DFT results

crystal  space group  functional  formation enthalpy [eV per atom]  experimental value
YNi₄P₂  P4₂/mnm  r2SCAN  -0.86  -
TcIrSn4  P4/mmm  PBE  0.01  -
NaYNi₂O₄  P4/mmm  r2SCAN  -1.99  -
NaPd₃H₄  Cmmm  r2SCAN  -0.14  -
Ta2Nb  P-3m1  r2SCAN  -0.01  -
Hg2CdCl2F4  P-3m1  r²SCAN+D4  -1.55  -
TiSnO₄  I4₁md  r2SCAN  -2.55  -
Li₂Pt₂CuZn  P-6m2  PBEsol  -0.41  -
Y(CO₃)(OH)  P2₁2₁2₁  r2SCAN  -2.34  -
LiHfRhPt  F-43m  PBEsol  -0.80  -
Zr₂NCl₂  P-3m1  r²SCAN+rVV10  -2.03  -
In4Ge3Se5I2  P3m1  r²SCAN+rVV10  -0.48  -
Hg₂GeSe₄  Pc  r²SCAN+rVV10  -0.29  -
La₂C₂Cl  P3₁21  r2SCAN  -1.12  -
InThTe  P4/nmm  r²SCAN+rVV10  -0.97  -
KBeScTe3  Cmcm  r2SCAN  -1.13  -
S₃O₈  Cm  r²SCAN+rVV10  -1.09  -
NaZn4N3  R-3m  r2SCAN  -0.07  -
orthorhombic lithium magnesium nitride  -  r2SCAN  -0.78  -
Na₂(NO₂)(NO₃)  P1  r2SCAN  -0.95  -
Li₄ZnN₂  R-3m  r2SCAN  -0.48  -
TiNbSe3S3  Pm  optB88-vdW  -0.90  -
BaNdO(BO₃)  P-62m  r2SCAN  -3.23  -
CsTlF4  Amm2  r2SCAN  -2.37  -
Li₂RuSi  P4/nmm  r2SCAN  -0.46  -
Ga₄Se₃S  Pm  vdW-DF-cx  -0.57  -
Ba₃CaPt  R3m  r2SCAN  -0.39  -
indium monosulfide (InS)  Cmc2₁  HSE06  -0.55  InS (Pnnm): formation enthalpy = -138 kJ/mol, or -0.715 eV/atom
AgZn2InTe4  Pmn21  r²SCAN+rVV10  -0.42  -
ReCoP₂  P6₃/mmc  r2SCAN  -0.37  -
TlBiTi₂O₆  R3m  r2SCAN  -2.37  -
CaMg5Pd2  Amm2  r2SCAN  -0.41  -